DFT results

| formula | space group | case | method | remark | result |
|---|---|---|---|---|---|
| otherwise H-covered Ge(001)-2×1 | - | reaction GeH2* → Ge* + H2(g) (elimination from an adsorbed fragment; the group's H leaves with one of its own H atoms) bridging neighbouring atoms of two dimers in one row (Ge and Ge), 2.56 nm² cell | rev-vdW-DF2//r2SCAN+rVV10 | not checked against measurements | activation energy 1.43 eV; reverse barrier from the adsorbed products 1.15 eV |
| bare Cu(111) | - | one impact of a neutral 25 eV Kr atom, incident along the normal, aimed at a point 0.1 Å from the highest Cu atom, on a line that passes 0.10 Å from Cu at the top and 1.36 Å from Cu 2.1 Å below the top, slab at 0 K, depths below the host's highest atom, negative above it | r2SCAN molecular dynamics | one trajectory, not a mean | depth of the projectile at t = 78 fs -1.17 Å; depth of the projectile at t = 121.3 fs -1.49 Å; depth of the projectile at t = 206.9 fs -2.51 Å; depth of the projectile at t = 331.8 fs -4.14 Å; depth of the projectile at t = 459 fs -5.75 Å; depth of the projectile at t = 542.7 fs -6.72 Å |
| 4H-SiC | P63mc | As on Si's site next to P on C's site, on the hexagonal site of C and the quasi-cubic site of Si, net spin 1 μB at charge +1 and 0 μB at charge 0 | HSE06 | one charge is never the lowest (negative U); the same atoms are lower as another defect | offset ΔQ of the potential energy curve minima for charge states +1 and 0 2.24 amu^½ Å; peak atomic displacement for the +1/0 charge-state pair 0.24 Å |
| amorphous Si3N4 slab bearing 4.3 NH2 and 4.3 NH per square nanometer of surface | - | etch step (*N)2(*NH)SiF + H2O(g) → (*N)2SiF(OH)···*NH2 (H2O adding across the Si-N back bond (to *NH)), reacting Si (pre-reaction bonds Si–F 1.61, Si–N 1.70/1.78/1.82 Å), 1.16 nm² slab cell | r2SCAN+rVV10 | its edge-sharing tetrahedra may be unusually reactive; one patch of a glass that a learned potential made; one site of one small amorphous model; other bonds change too; the surface is metastable, as it has a lower form | zero-point energy difference, product minus isolated reactants 0.14 eV |
| stack of bcc vanadium (110) topped by hcp ruthenium (0001) | - | layers bottom-up, max. strain 2.5%, close-packed directions parallel | r2SCAN | an idealized interface | interfacial separation between the underlying V and the overlying Ru 2.12 Å; shortest V–Ru distance across the interface between the lower V and upper Ru slabs 2.45 Å |
| bare ZrN(100) | - | ordered monolayer of the thiol C18H38S (R-SH → RS* + ½ H2, R = octadecyl) | r2SCAN+rVV10 on rev-vdW-DF2 geometries | not checked against measurements; a small difference, which magnifies errors | ΔE_rxn per additional molecule for a coverage change from 3.18 to 3.82 nm⁻² (exothermic if negative) -4.1 eV; ΔE_rxn per additional molecule for a coverage change from 3.82 to 4.77 nm⁻² (exothermic if negative) -2.6 eV |
| BN | F-43m | nearest-neighbor C_B–Mg_B pair, charge +1, spin 1/2, about Cs symmetry, nucleus: N with 3 B at 1.50 to 1.51 Å and 1 Mg at 1.83 Å, 3.02 Å from the atom with the most spin, mean of 2 alike | HSE06 | - | ¹⁴N Fermi contact hyperfine constant 1.46 MHz; axial part b of the ¹⁴N hyperfine interaction (A∥ = a_iso + 2b) 2.38 MHz; e²Qq/h (¹⁴N) -3.06 MHz; electric field gradient asymmetry parameter 0.06; site spin magnetisation (Voronoi-cell integration) 0.038 electrons; integrated s spin density inside the atomic PAW sphere 0.001 electrons |
| wurtzite GaN | - | nearest-neighbor Mn_Ga–P_N pair, charge +1, spin 3/2, about Cs symmetry, nucleus: P with 1 Mn at 2.21 Å and 3 Ga at 2.25 to 2.26 Å, part of the defect, 2.21 Å from the atom with the most spin | HSE06 | - | site spin magnetisation (Voronoi-cell integration) -0.178 electrons; integrated s spin density inside the atomic PAW sphere -0.010 electrons; p-orbital spin population in the atom's PAW sphere -0.127 electrons; N_d↑ − N_d↓ in the atom's PAW sphere 0.010 electrons |